SevenNet-0 (machine-learned potential) run on Mg₂Ag in I4/mmm finished: bulk modulus = 52 GPa